First-principles data

At the PBE0-D3(BJ)//ωB97X-D3(BJ) level, the reaction Sn(SiH3)3(g) + e⁻ → Sn(SiH3)2(g) + SiH3⁺(g) + 2e⁻ (remark: not checked against measurements) shows a thermodynamic threshold energy at 0 K of 10.23 eV.

At the PBE0-D3(BJ)//ωB97X-D3(BJ) level, dissociative electron attachment to gas-phase SiH producing Si⁻ and H (remark: not checked against measurements) shows a thermodynamic threshold energy at 0 K of 1.53 eV.

According to B2GP-PLYP-D3(BJ)//ωB97X-D3(BJ), the gas-phase reaction e + CoO(OH)2 → Co(OH)2 + O⁺ + 2e (remark: not checked against measurements) has a thermodynamic threshold energy at 0 K of 15.26 eV.

According to PBE0-D3(BJ)//ωB97X-D3(BJ), the formation of the CoFCl⁺/Cl⁻ ion pair in electron collisions with free CoFCl2 molecules (remark: not checked against measurements) has a thermodynamic threshold energy at 0 K of 9.14 eV.

At the ωB97M-V//ωB97X-D3(BJ) level, non-resonant production of the Bi⁺/F⁻ ion pair by electron impact on gaseous BiF (remark: not checked against measurements; an atom's spin-orbit lowering may be too small) shows a thermodynamic threshold energy at 0 K of 7.84 eV.

According to r2SCAN-D4//ωB97X-D3(BJ), the gas-phase dissociative electron attachment e⁻ + BeO → Be + O⁻ (remark: not checked against measurements) has a thermodynamic threshold energy at 0 K of 3.23 eV.

At the ωB97M-V//ωB97X-D3(BJ) level, the gas-phase ion-pair formation e⁻ + GaMe2(CH2Ph) → GaMe(CH2Ph)⁺ + CH3⁻ + e⁻ (remark: not checked against measurements) shows a thermodynamic threshold energy at 0 K of 8.92 eV.

At the B2GP-PLYP-D3(BJ)//ωB97X-D3(BJ) level, the gas-phase dissociative ionization e⁻ + VCl3(NMe2) → VCl2(NMe2)⁺ + Cl + 2 e⁻ (remark: not checked against measurements; spin-contaminated) shows a thermodynamic threshold energy at 0 K of 11.18 eV.